Calculated properties

| Crystal | Case | Theory | Remark | Vertical trap level above E_V of orthorhombic HfO2 for charge +2 to +1 [eV] | Vertical trap level above E_V of orthorhombic HfO2 for charge +1 to +2 [eV] | Configuration-coordinate difference ΔQ between the +2 and +1 charge states [amu^½ Å] |
|---|---|---|---|---|---|---|
| interface-adjacent O vacancy for o-HfO2(100) on a-SiO2 | orthorhombic HfO2, 3.0 Å from interface 2, Hf CN = 4 | HSE | one site in one model; a metastable level; the defect moves or rebonds away from this site; a nearby site is lower; a lower state of another sort isn't counted; this method missed its lab check; includes rebonding | 5.63 | 2.55 | 11.8 |